Calculated properties

* C24H27N3O8SZn (space group P1): r2SCAN+rVV10 ∂E$_{g}$/∂p 23.8 meV/GPa, calculated slope of E$_{g}$ versus the natural logarithm of volume -0.35 eV, calculated derivative of the smallest direct gap with respect to ln V -0.57 eV, bulk modulus B 14.9 GPa
* Mn3Sn(PO4)6 (space group P1): r2SCAN+U ∂E$_{g}$/∂p -18.3 meV/GPa, calculated slope of E$_{g}$ versus the natural logarithm of volume 1.21 eV, calculated derivative of the smallest direct gap with respect to ln V 1.56 eV, slope of ln(magnetic moment) vs. ln(volume) 0.17, bulk modulus B 66.2 GPa
* MoMgCa$_{2}$N$_{4}$ (space group Pmn2$_{1}$): r²SCAN ∂E$_{g}$/∂p 16.3 meV/GPa, calculated slope of E$_{g}$ versus the natural logarithm of volume -1.54 eV, calculated derivative of the smallest direct gap with respect to ln V -1.51 eV, bulk modulus B 94.4 GPa
* C$_{7}$H$_{7}$NO$_{6}$Zn (space group C2/c): r2SCAN+rVV10 ∂E$_{g}$/∂p -170 meV/GPa, calculated slope of E$_{g}$ versus the natural logarithm of volume 3.99 eV, calculated derivative of the smallest direct gap with respect to ln V 4.36 eV, bulk modulus B 23.4 GPa